With GGA-PBE, we obtain for Co1 Ni2 Ru1 (C2/m, no. 12) an E_form of 0.15 eV per atom.

Calculations on Hf2Nb2CN3 (Pm) (+1.5% biaxial strain in the (001) plane, other dimensions held) with r²SCAN yield a density of states N(E) averaged over approximately EF ± 0.2 eV of 0.253 states/eV per atom, an E_strain of 10.11 meV atom⁻¹ and a half-trace of the in-plane stress tensor (compression negative) of 9.479 GPa.

Calculations on Hf1 O8 Ti3 (C2/m, no. 12) ((100) biaxial strain, ε = +1%) with GGA-PBEsol yield a volume of 10.9 A^3/atom.

With HSE03, we obtain for Ge3N2P2 (P21/m) a calculated band gap Eg of 0.75 eV.

Calculations on W2Ta2SSe7 (P3m1) with rev-vdW-DF2 yield a mass per unit volume of 8.656 g cm⁻³, a mean nearest-neighbour distance of 2.554 Å, a cell length a of 3.360 Å, a c lattice constant of 25.79 Å and an avg. NN distance at the Ta site (6 neighbors) of 2.562 Å.

Calculations on CoPd2Ni (P4/mmm) with LDA (VWN) yield a magnetization M of 0.83 μB per atom.

Calculations on Ag6 Ga1 Sn1 (Pmm2, no. 25) with LDA yield a density of states N(E) averaged over approximately EF ± 0.2 eV of 0.263 states/eV per atom.

Calculations on Zn2SSe (Amm2) with LDA yield a volume of 18.9 A^3/atom.

With WC, we obtain for Br1 Cs2 I1 (Fm-3m, no. 225) an E_form of -2.02 eV per atom.

With GGA-PBE, we obtain for Ge3 Pb1 (P-6m2, no. 187) a density of states N(E) averaged over approximately EF ± 0.2 eV of 0.169 states/eV per atom.

With SevenNet-0 (machine-learned potential), we obtain for an atomically thin sheet of Cl2 Ni1 O2 Sn1 (-0.75% uniaxial strain along the shortest lattice vector) an E_strain of 0.337 meV atom⁻¹ and a σ2D (uniaxial, tensile positive) of -0.632 N/m.

Calculations on Ge2STe (Cm) (-2% biaxial strain in the (001) plane) with PBEsol+SOC yield a calculated minimum direct band gap of 0.534 eV.

Calculations on Bi2 In5 P3 (I-4m2, no. 119) (using the In₅P₃Sb₂ cell parameters) with r²SCAN yield a Hill shear modulus of 22.74 GPa, a Young's modulus E in the Hill approximation of 60.70 GPa, an elastic constant C11 of 101.4 GPa, an elastic constant C12 of 32.72 GPa, an elastic constant C13 of 50.27 GPa and an elastic constant C33 of 81.15 GPa.

With PW91, we obtain for F6 Li1 Na5 (P-3m1, no. 164) an E_form of -2.89 eV per atom.

With GGA-PBE, we obtain for Ge1 N8 Si4 Sn1 (Pm, no. 6) ((001) biaxial strain, ε = +0.8%) a maximum distance from Sn to its first-shell neighbors of 2.039 Å and an εzz (z normal to the (001) plane) of -0.571 %.

Calculations on marcasite-type ruthenium diarsenide (+1.5% [010] uniaxial strain, lateral dimensions fixed) with GGA-PBEsol yield a directional harmonic mean hole mass ⟨1/mh*⟩⁻¹ of 0.284 mₑ, an E_strain of 4.435 meV atom⁻¹ and a longitudinal stress in uniaxial tension (+) or compression (−) of 5.755 GPa.